Simulation summary

## Si (space group Fd-3m, no. 227), Si-site Fe impurity at the 30-degree Shockley partial dislocation, Burgers vector 1/6⟨112⟩, line along ⟨110⟩, glide plane (111), core structure: glide set, with its core atoms paired along the line, one defect per 15.4 Å of line
dielectric-dependent r²SCAN hybrid on r²SCAN geometries results
remark: the same calculation in r2SCAN missed its lab check
binding energy to the dislocation (positive if they attract, charge -1): 0.79 eV